Formula	Space group	Case	Functional	Remark	Result
Hf2Co12P7	P-6	neutral cobalt vacancy (site 1 of 4), 42 atoms/cell	r²SCAN	-	mean density of states in a window of roughly ±0.4 eV centred on E_F 0.456 states/eV per atom; electron spin polarization in an energy window around E_F 7.72 %; net spin magnetic moment per cell 12.71 μ_B; highest spin moment of any atom 1.300 μ_B
lithium niobite (LiNbO2)	-	-	PBEsol+DMFT	-	largest lasting magnetic moment of any d shell in the paramagnetic regime 0.000 μ_B; maximum instantaneous local moment of a d shell 1.512 μ_B
La2NiAu2	C2/m	(001) face, film thickness 10.5 Å	vdW-DF3-opt2	-	mean density of states in a window of roughly ±0.2 eV centred on E_F 0.872 states/eV per atom
La2YCu3O6	C2/m	(110) face, film thickness 3.6 Å	SevenNet-0 (machine-learned potential)	-	E_surf 0.6 J/m²
Pt2CuAl	P4/mmm	manganese-on-platinum substitution, 1 out of 16	HISS	-	mean density of states in a window of roughly ±0.4 eV centred on E_F 0.172 states/eV per atom; electron spin polarization in an energy window around E_F -6.53 %; net spin magnetic moment per cell 4.613 μ_B; highest spin moment of any atom 4.421 μ_B
Pd8TeSe	C2	-	PET-OMAD-S (machine-learned potential)	-	volume per atom 16 Å3/atom
VPd2	Immm	(100) face, film thickness 6.7 Å	HLE17	doubtful	WF 4.6 eV
MAX-phase Ti2GaC	-	(11-20) face, film thickness 4.6 Å	GGA-PBEsol	-	WF 3.7 eV
Y5InTe4	-	(001) slab, roughly 9 angstroms thick, using the ordered phase's crystallographic axes, outermost indium atoms replaced by aluminum	BEEF-vdW	-	mean density of states in a window of roughly ±0.2 eV centred on E_F 0.425 states/eV per atom
Nb3WMo2	-	(001) slab, t_film ≈ 14 Å, surface ∥ parent {110}_cubic	MS0	-	mean density of states in a window of roughly ±0.2 eV centred on E_F 0.835 states/eV per atom
La2AlGe2	P4/mbm	-	r²SCAN	-	unit-cell parameter a 7.291 Å; lattice constant c 4.638 Å
Ca2Pd3Pt3Al4	Cmmm	-	r²SCAN	doubtful: the cell and its end members may not have kept one structure	CaPt3Al2–CaPd3Al2 mixing energy (P6/mmm endmembers as reference) -11.76 meV atom⁻¹
Sn4S3Se2Te3	P3m1	neutral sulfur-on-tin antisite defect (site 1 of 4), 36 atoms/cell	OFR2	-	mean density of states in a window of roughly ±0.4 eV centred on E_F 0.208 states/eV per atom
CaMg5Ag2	Immm	-	GGA-PBEsol	-	bulk modulus B 40 GPa
BaZrO3	I4/mcm	Re substituting for Zr, 1 in 6	HSE	doubtful: it includes the strain energy of another functional's geometry	substitutional energy 6.6 eV
Pd5Au2Zn2	C2/m	(010) face, film thickness 4.0 Å	HISS	doubtful	WF 5.0 eV
Ag3Al	R-3m	(11-20) face, film thickness 5.8 Å	PET-OMAD-S (machine-learned potential)	-	E_surf 1.1 J/m²
V2CoNi2Si4	P3m1	(11-20) face, film thickness 7.5 Å	r²SCAN	-	calculated band-gap energy 0.0 eV
Na2MnSnBr6	R3	neutral sodium-on-tin antisite defect, 40 atoms/cell	r²SCAN+rVV10	-	net spin magnetic moment per cell 19 μ_B; highest spin moment of any atom 4.529 μ_B
Pt2NiCu3	C2/m	-	r²SCAN	-	unit-cell parameter a 8.603 Å; lattice parameter b 2.674 Å; lattice constant c 7.267 Å; volumetric mass density 13.92 g/cc; ⟨d_NN⟩ 2.549 Å; lattice parameter β (conventional cell) 114.1 °
RhSbS	P213	-	GGA-PBEsol	-	formation energy -0.6 eV atom⁻¹
CrSeI	Pmmn	sheet, 2 layers	r²SCAN	-	highest spin moment of any atom 3.155 μ_B
PtPd6Au	P4/mmm	neutral palladium vacancy (next to 2 Au, 8 Pd and 2 Pt), 32 atoms/cell	r²SCAN+SOC	-	mean density of states in a window of roughly ±0.4 eV centred on E_F 1.399 states/eV per atom
ThCr2Si2-type HoFe2Si2	I4/mmm	-	r²SCAN	doubtful: it relaxed to a cell whose proportions differ from the given one's by over 8%	volume per atom 15 Å3/atom